[r2SCAN meta-GGA] TiMnCu4In2 (P4/mmm, tetragonal): lightness (L*) = 74, redness (a*) = 0.00, colour coordinate b* = -1, chroma C* = 1
[r2SCAN shifted to the HSE06 gap] KSrF3 (Pnma, orthorhombic): zero-frequency electronic refractive index = 1.40, ε∞ = 1.97, refractive index at 589 nm = 1.41, optical birefringence (λ → ∞) = 0.004, birefringence value (Δn) at λ = 589 nm = 0.004, reciprocal dispersive power = 99
[r2SCAN meta-GGA] ScIr6Ga5 (Immm, orthorhombic): Ga 4p orbital occupancy per atom = 2.2, Ga 4p-band center vs. EF (occupied states) = -5.45 eV
[r2SCAN meta-GGA] Li2Mg3Pt2Ga (P-4m2): 5d-projected local density of states at the Fermi level per eV per platinum atom = 0.21, 4s-projected local density of states at the Fermi level per eV per gallium atom = 0.066, 4p-projected local density of states at the Fermi level per eV per gallium atom = 0.73
[r2SCAN+rVV10] AgSb4Se7 (P-3m1, trigonal): shortest Ag–Se distance = 2.77 Å, shortest Sb–Se distance = 2.79 Å
[r2SCAN meta-GGA] Mg6Ir2Au (P-3m1): total DOS at the Fermi energy calculated with SOC = 0.39 per eV per atom
[r2SCAN meta-GGA] Cu2AgAu9 (P4/mmm, tetragonal): Cu 3d orbital occupancy per atom = 9.8, Cu 3d-band center vs. EF (occupied states) = -2.28 eV, Ag 4d orbital occupancy per atom = 9.9, Ag 4d-band center vs. EF (occupied states) = -4.59 eV, Au 5d orbital occupancy per atom = 9.8, Au 5d-band center vs. EF (occupied states) = -4.53 eV
[r2SCAN shifted to the HSE06 gap] K3Gd(BH4)6 (P21/c): zero-frequency electronic refractive index = 1.56, ε∞ = 2.45, refractive index at 589 nm = 1.58, optical birefringence (λ → ∞) = 0.003, birefringence value (Δn) at λ = 589 nm = 0.003, reciprocal dispersive power = 53
[r2SCAN+rVV10] Rb2PdI3Br (Amm2, orthorhombic): electron effective mass = 0.67 mₑ
[r2SCAN+U] Sr2Ni3F10 (C2/m, monoclinic): electron effective mass at 10° from the normal to the ab plane = 24 mₑ, electron effective mass along the b axis = 27 mₑ
[r2SCAN meta-GGA] BaMgGe (P63/mmc): principal EFG component Vzz at the Ba site = -2.73 ×10²¹ V/m², asymmetry parameter of the electric field gradient at Ba = 0.00, abs(CQ) for Ba = 15.6 MHz, highest pure quadrupole resonance frequency of barium = 7.80 MHz, principal EFG component Vzz at the Mg site = 3.58 ×10²¹ V/m², asymmetry parameter of the electric field gradient at Mg = 0.00
[r2SCAN+rVV10] Rb6CdBr8 (Fm-3m, cubic): principal EFG component Vzz at the Rb site = 3.01 ×10²¹ V/m², asymmetry parameter of the electric field gradient at Rb = 0.65, abs(CQ) for Rb = 9.73 MHz, highest pure quadrupole resonance frequency of rubidium = 5.19 MHz, principal EFG component Vzz at the Cd site = 0.00 ×10²¹ V/m²